At the HSE06@PBE level, ordered Sn₀.₂₅Si₀.₇₅ (space group #160) shows a calculated E_g^dir of 0.817 eV. At the PBEsol level, Ti₂N₂O (space group #36) shows a calculated E_g^dir of 2.185 eV.